formula  symmetry  system  method  remark  result
O vacancy near the interface of monoclinic HfO<sub>2</sub>(001) on amorphous SiO<sub>2</sub>  -  0.6 Å into the amorphous SiO2 from interface 1, total charge 0, reaction: the O vacancy + H2 → 2 H on its cations  r²SCAN  one path at one site in one model; a lower spin state wasn't relaxed; not checked against measurements  barrier for the forward reaction 0.33 eV; reverse reaction barrier 1.82 eV
Ru(0001) (clean surface)  -  surface Ru atom (bonded to 9 Ru, and to Cl of the adsorbate; level with the adsorbate-free surface's top heavy atom; one of 9 alike) beside the adsorbed product of the step MoCl3* → MoCl2* + Cl* (earlier: MoCl5 dissociates at its bond to Cl, then the fragment gives Cl to the face), coverage = 0.99/nm2  r²SCAN ΔSCF on r²SCAN+rVV10 geometries  its lab check passed, but had no case like this; the product may have lower forms  Fermi-referenced Ru 3d5/2 XPS binding energy calibrated to a single measured peak 279.73 eV; Ru 3d5/2 core-level shift with respect to the substrate line -0.27 eV; initial-state contribution to the substrate-referenced ruthenium 3d5/2 binding-energy shift -0.22 eV; final-state (screening) contribution to the Ru 3d5/2 binding energy shift from the substrate line -0.05 eV
dissociative ionization of gaseous RuOBr<sub>3</sub> into RuOBr<sub>2</sub> + Br⁺ + 2 e⁻ by electron impact  -  -  B2GP-PLYP-D3(BJ)//ωB97X-D3(BJ)  not checked against measurements; a ground state's spin is unsure  reaction threshold energy from thermochemistry at 0 K 13.68 eV
lone zinc atom on a free-standing one-layer 1H-TaS<sub>2</sub> membrane with one vacant S column (two S atoms missing)  -  at the site where it adsorbs  rev-vdW-DF2  the same calculation in r2SCAN+rVV10 missed its lab check  vertical distance from the sheet midplane 2.07 Å
H at an interstitial site in amorphous In-Ga oxide (In:Ga = 1:5 at. ratio)  -  E<sub>F</sub> at CBM, ½H<sub>2</sub> as reference state, 180-atom structure no. 3  HSE  a learned potential made the glass; not checked against measurements  E<sub>f</sub> at the most stable site (q = +1) -1.05 eV; most-stable-site formation energy (charge -1, only hydridic H counted at -1) 0.73 eV
diamond cubic elemental silicon  Fd-3m  substitutional Ge impurity paired with an interstitial Cr atom, charge +1, spin 5/2, about C2v symmetry, nucleus: Si with 4 Si at 2.35 to 2.42 Å and 1 Cr at 2.74 Å, 2.74 Å from the atom with the most spin  HSE  the isotropic part lacks core polarization  eigenvalue of A(²⁹Si) closest to zero -1.23 MHz; ²⁹Si A-tensor principal component of second-largest magnitude 2.89 MHz; largest-magnitude principal component of A(²⁹Si) 3.36 MHz
amorphous form of In<sub>2</sub>O<sub>3</sub>  -  O atom (bonded to 4 In; 2.77 Å from the defect) at interstitial H (charge +1; as a hydroxyl; nearest metals In at 2.6 Å, In at 2.7 Å, In at 2.8 Å, In at 2.9 Å and In at 3.1 Å)  r²SCAN  such values missed their lab check; a learned potential made the glass  C_Q (e²qQ/h) of ¹⁷O 1.71 MHz; η (EFG) 0.67
OH/H-terminated Ge(100)-(2×1) (one of each per dimer, all OH on the same side of the dimer row)  -  loss peak (mostly the O-H stretch of OH bonded to Ge) in the infrared difference spectrum (after less before, reacting groups only, field normal to the surface, 20 cm-1 line width) of the step O-H* + HfCl4 → O-HfCl3* + HCl, 1.3 nm² supercell  r²SCAN+rVV10  the product may have lower forms  harmonic vibrational wavenumber ν̃ 3755 1/cm
Li2AuIn  F-43m  -  r²SCAN  not checked against measurements  Drude plasma frequency squared, (ħω_p,D)² 57.4 eV²
cubic yttrium(III) oxide  -  Cu incorporated on the Y sublattice, 8a site, CN = 6 (O), d<sub>avg</sub> = 2.28 Å  r²SCAN with HSE06 band edges  this method missed its lab check  minimum stable charge state -2 e
amorphous InGaZnO<sub>4</sub> cooled from the melt at 3 K/ps  -  In atom (bonded to 6 O at 2.06 to 2.45 Å), defect-free quenched configuration #1  r²SCAN with semicore states  such values missed their lab check, which had only other elements; a learned potential made the glass; the sign means little, as η is near 1  ¹¹⁵In quadrupolar coupling constant C_Q 192 MHz
SiHN(C(CH<sub>3</sub>)(NCH(CH<sub>3</sub>)<sub>2</sub>))(CH(CH<sub>3</sub>)<sub>2</sub>)* on Co/Si-terminated CoSi(100)  -  -  rev-vdW-DF2  this method missed its lab check  ΔE<sub>form</sub> (ref. CH<sub>4</sub>(g), NH<sub>3</sub>(g), SiH<sub>4</sub>(g), H<sub>2</sub>(g)) 4.38 eV
splitting of Si(CH<sub>3</sub>)(OH)* into co-products CH<sub>3</sub>* and SiOH* on the (110) face of molybdenum  -  -  harmonic transition-state theory on optB88-vdW//rev-vdW-DF2  the same calculation in rev-vdW-DF2 missed its lab check on barriers  log10 of the rate constant of the forward reaction in s⁻¹ at 200 °C 6.5; log10 of the rate constant of the forward reaction in s⁻¹ at 300 °C 7.6; log10 of the rate constant of the forward reaction in s⁻¹ at 400 °C 8.4; log10 of the reverse rate constant in s⁻¹ at 300 °C, per site at unit coverages 3.5
gas-phase ion-pair formation e⁻ + AlMe2(tBu) → AlMe2⁻ + tBu⁺ + e⁻  -  -  PBE0-D3(BJ)//ωB97X-D3(BJ)  not checked against measurements  reaction threshold energy from thermochemistry at 0 K 8.70 eV
dissociation of adsorbed SiCl<sub>2</sub>F into adsorbed SiCl<sub>2</sub> and F on Mo/Si-terminated tetragonal MoSi<sub>2</sub>(110)  -  -  harmonic transition-state theory on rev-vdW-DF2  this method missed its lab check on barriers; no saddle was found on the path  log10 of the rate constant of the forward reaction in s⁻¹ at 200 °C 5.5; log10 of the rate constant of the forward reaction in s⁻¹ at 300 °C 7.0; log10 of the rate constant of the forward reaction in s⁻¹ at 400 °C 8.1; log10 of the reverse rate constant in s⁻¹ at 300 °C, per site at unit coverages 12.5
zinc-blende SiGe  F-43m  Rh on Si's site, an ordered alloy, net spin 0 μB at charge +1 and 1 μB at charge 0  r²SCAN  the same atoms are lower as another defect; such values missed their lab check  Franck–Condon relaxation energy in charge state +1 after a vertical transition from charge state 0 0.12 eV; S<sub>HR</sub> in charge state +1, from the geometry of charge state 0 8.9; ħω_eff, charge state q = +1, along the +1/0 configuration coordinate 13 meV; Franck–Condon relaxation energy in charge state 0 after a vertical transition from charge state +1 0.03 eV; S<sub>HR</sub> in charge state 0, from the geometry of charge state +1 2.4; ħω_eff, charge state q = 0, along the +1/0 configuration coordinate 13 meV